{"formula": "one Ne atom on free-standing graphene with a trivacancy", "case": "in its physisorption well", "xc": "RPBE-D3(0) on r2SCAN+rVV10 geometries", "net spin moment [μB]": 1}
{"formula": "the reaction HCl* → Cl* + H* on Al-terminated RuAl(100) precovered with 5.6 Cl per nm²", "case": "1.07 nm² cell", "xc": "harmonic transition-state theory on RPBE//rev-vdW-DF2", "remark": "the search may have missed a lower arrangement of the layer", "log10 of the backward rate constant in s⁻¹ (300 °C, per site at unit coverages)": 1.4}
{"formula": "In-P bond breaking by H2O, with assistance from NH3, in the water-solvated In(OH)2(H2O)-PH2 cluster model of InP", "case": "3 further explicit waters, etchant at 1 mol/L, hydrolysis", "xc": "B3LYP-D4/C-PCM", "remark": "this method missed its lab check; the metal has fewer neighbors than in many solids, so may react far more easily than its film; the metal may hold too few waters; ωB97M-V's barriers on metals are below measured ones", "Gibbs energy rise at 25 °C (between the two points that set ωB97M-V's barrier) [kJ/mol]": 93.0}
{"formula": "polar orthorhombic (Pca21) HfO2 with Lu on 6.25% of the cation sites and compensating vacancies on 1.56% of the O sites", "case": "(001) film at -2% biaxial strain, one quasi-random Hf30Lu2O63 cell", "xc": "r2SCAN+rVV10", "mean Born effective charge of Lu [e]": 3.86, "mean Born effective charge of Hf [e]": 5.18, "mean Born effective charge of O [e]": -2.59}
{"formula": "a-In–Ga–Zn–O with cation ratio In:Ga:Zn = 1:4:1", "case": "O atom (neighbours Ga at 1.82 Å (which has 4 O), Ga at 1.98 Å (5 O), In at 2.22 Å (5 O)), defect-free, quenched sample 7, 1 eV broadening, energy scale calibrated to ZnO's measured peak", "xc": "LAK with a full core hole on r2SCAN geometries", "remark": "not checked against measurements; a learned potential made the glass", "peak cross-section of the O K-edge absorption (1st of 3 peaks) [Mb]": 1.00, "peak cross-section of the O K-edge absorption (2nd of 3 peaks) [Mb]": 0.69, "peak cross-section of the O K-edge absorption (3rd of 3 peaks) [Mb]": 0.48}
{"formula": "the gas-phase dissociative electron attachment e⁻ + SnF4(C2H4) → SnF3(C2H4)⁻ (as loosely held pieces) + F", "xc": "CCSD(T)//ωB97X-D3(BJ)", "remark": "not checked against measurements", "thermochemical threshold energy at 0 K [eV]": 0.58}
{"formula": "wurtzite GaN", "case": "In atom occupying a Ga lattice site paired with a Ga self-interstitial (In(Ga)–Ga(i)), charge +3", "xc": "r2SCAN", "Bader charge of N (one atom 0.2 Å from the defect's centre) [e]": -1.64, "Bader charge of Ga (one atom 2.0 Å from the defect's centre) [e]": 1.58, "Bader charge of Ga (mean over 2 atoms 2.1 Å from the defect's centre) [e]": 1.58, "Bader charge of N (one atom 3.0 Å from the defect's centre) [e]": -1.60, "Bader charge of N (mean over 3 atoms 3.1 Å from the defect's centre) [e]": -1.63, "Bader charge of N (mean over 3 atoms 3.4 Å from the defect's centre) [e]": -1.58}
{"formula": "adsorbed Ru monomer on compressively strained Ag(111) (3%, biaxial)", "xc": "transition-state theory on RPBE with r2SCAN+rVV10's prefactor", "remark": "not checked against measurements; only a scale, as the barrier is under 3 kT", "rate per path of hopping in the easiest direction (25 °C) [s⁻¹]": 2.9e+11, "rate per path of hopping in the easiest direction (100 °C) [s⁻¹]": 4.1e+11, "rate per path of hopping in the easiest direction (250 °C) [s⁻¹]": 6.1e+11, "rate per path of hopping in the easiest direction (400 °C) [s⁻¹]": 7.6e+11}
{"formula": "reaction Rh(C2H4)2(acac)* + O* → Rh(C2H4)2* + CH3C(O)2CHC(CH3)O* on Rh(211) precovered with 7.9 O per nm²", "case": "1.78 nm² cell, acac: acetylacetonate", "xc": "r2SCAN+rVV10//rev-vdW-DF2", "remark": "the same calculation in rev-vdW-DF2 missed its lab check on clean surfaces' barriers; the barrier may be too high, as the path starts above the reactants' lowest state; only an estimate, as no saddle converged; the slab's lower magnetic state isn't used; it binds differently on the clean surface; the clean surface's cell may differ in width; the clean surface's value is doubtful", "energy of the transition state less that on the clean surface, both relative to the gas [eV]": 4.39}
{"formula": "interstitial O in non-crystalline In-Ga oxide of metal ratio In:Ga = 3:1", "case": "mean over sites", "xc": "DD-PBE0 + transition-state theory with r2SCAN prefactors", "remark": "a learned potential made the glass; not checked against measurements; it may sooner change its charge at some sites; a lower hop is often missed; leaves out hops that are too fast for the theory, which lowers the mean", "log10 of the lowest-barrier hop's rate per second (charge -2, the spare oxide ion moves on, at 100 °C)": 1.0, "log10 of the lowest-barrier hop's rate per second (charge -2, the spare oxide ion moves on, at 250 °C)": 4.5, "log10 of the lowest-barrier hop's rate per second (charge -2, the spare oxide ion moves on, at 400 °C)": 6.4}
{"formula": "clean (111) surface of aluminum", "case": "band of the C-H stretch of CH3 bonded to N (the lower in wavenumber of 2 such; one mode per cell) at the reacting site after the step SiMe3(NMe2) → SiMe3* + NMe2*, 1.1 nm² cell", "xc": "PBEsol", "remark": "the product may have lower forms", "mean length of the stretching bonds [Å]": 1.114}
{"formula": "one Zr atom on defect-free freestanding single-layer 1T-PtS2", "xc": "r2SCAN+rVV10", "remark": "this method missed its lab check; may not be converged", "energy relative to the free atom (at the transition state for passing through) [eV]": -5.02, "energy relative to bulk Zr (at the transition state for passing through) [eV]": 0.93}
{"formula": "a Ge vacancy near the interface of SiO2 on Si0.5Ge0.5(001) strained to Si", "case": "6.2 Å into the Si0.5Ge0.5 from interface 2, at a site bonded to 2 Ge + 2 Si, Fermi level at the VBM of Si0.5Ge0.5, against Ge", "xc": "r2SCAN", "remark": "one site in one model; not converged with the cell's size; not checked against measurements", "formation energy (charge +1) [eV]": 3.57, "formation energy (charge -1) [eV]": 3.15, "formation energy (charge -2) [eV]": 3.44}
{"formula": "fluorinated β-Ga2O3 (010) surface with an F coverage of 11.6 nm⁻²", "case": "ligand transfer F* + B(CH3)3 → CH3* + BF(CH3)2, which hands CH3 to a top Ga atom (originally bonded to 3 F and 2 O), 1.37 nm² cell", "xc": "transition-state theory on ωB97M-V//r2SCAN+rVV10", "remark": "r2SCAN+rVV10 missed its lab check on barriers; the surface is metastable, as it has a lower form", "log10 of the rate constant of crossing the barrier in s⁻¹ (from the adsorbed state, 150 °C)": 8.0, "log10 of the rate constant of crossing the barrier in s⁻¹ (from the adsorbed state, 250 °C)": 8.8, "log10 of the rate constant of crossing the barrier in s⁻¹ (from the adsorbed state, 350 °C)": 9.4}
{"formula": "Al vacancy near the interface of pseudomorphic Al0.25Ga0.75N on GaN(0001)", "case": "1.6 Å into the Al0.25Ga0.75N from interface 1, the Ga face, (0001), of GaN against Al0.25Ga0.75N, at a site bonded to 4 N", "xc": "HISS", "remark": "one site in one model; a metastable level in HSE06; the defect moves or rebonds away from this site; the same calculation in HSE06 missed its lab check", "transition level above valence band of GaN (+3/+2) [eV]": 1.61}
{"formula": "amorphous Al2O3 on bixbyite In2O3(001)", "case": "Mg on In's site with added H (charge 0; 3.8 Å into the bixbyite In2O3 from the interface; nearest its centre are H at 1.1 Å, Mg at 1.1 Å and O at 1.4 Å) in a stack", "xc": "PBEsol on HSE06 geometries", "remark": "atoms' shifts narrowly missed their lab check; one small model of the interface", "initial-state In 3d binding-energy shift caused by the defect (mean over 2 atoms 3.3 Å from the defect's centre, the higher in value of 2 sorts there) [eV]": 0.12, "initial-state In 3d binding-energy shift caused by the defect (one atom 3.4 Å from the defect's centre) [eV]": 0.02, "initial-state O 1s binding-energy shift caused by the defect (one atom 3.5 Å from the defect's centre) [eV]": 0.00, "initial-state O 1s binding-energy shift caused by the defect (one atom 3.6 Å from the defect's centre) [eV]": 0.04, "initial-state In 3d binding-energy shift caused by the defect (mean over 2 atoms 3.9 Å from the defect's centre) [eV]": -0.06, "initial-state In 3d binding-energy shift caused by the defect (mean over 2 atoms 4.0 Å from the defect's centre) [eV]": -0.13}